Computed values

Formula & Method & Remark & Result \\
\hline
glassy silicon aluminum oxynitride (Si0.63Al0.37O1.388N0.284) & DFT-r2SCAN & a learned potential made the glass & low-frequency dielectric constant 5.943 \\
glassy Al0.63Ti0.25La0.12O1.63 & r2SCAN+rVV10 & a learned potential made the glass & density (d) 3.882 g cm⁻³; tensile modulus 133.685 GPa; avg. CN of cations 5.189; average bond length d_avg 1.971 angstrom; per-atom formation energy -3.327 eV/atom \\